orthorhombic BaSrGa2Si2 (No. 25); WC (remark: doubtful: it includes the strain energy of another functional's geometry); ΔH_mix relative to SrGaSi (P-6m2) and BaGaSi (P-6m2): 6.331 meV/atom